tungsten disilicide (WSi₂) [I4/mmm, No. 139], interstitial carbon, most stable position, C coordination: 3 Si + 2 W; r2SCAN (remark: rough, from a coarse k-mesh); Ω_rel 9.8 Å³
subsurface interstitial S under the Si/Ti-terminated C54-TiSi2(131) surface, axes a < b < c, 1.4 S atoms/nm², most stable site 2.15 to 4.3 Å deep; rev-vdW-DF2 (remark: a host atom moved far off its site; metastable, as a structure with a displaced host atom lies over 1 eV lower); S height above the topmost atoms of the clean surface -3.51 Å; nearest-neighbor S–Ti distance 2.22 Å; nearest-neighbor S–Si distance 2.38 Å; q_Bader(S) -1.16 e